Calculated properties

We ran band alignment in G0W0 (on r²SCAN's bands) on a (100)-oriented double perovskite NbAlSr$_{2}$O$_{6}$ surface (remark: from the mean of two faces 2.1 eV apart; about 1.6 eV more on a face of like energy) and found that its EA (G0W0, most stable surface) is 1.25 eV.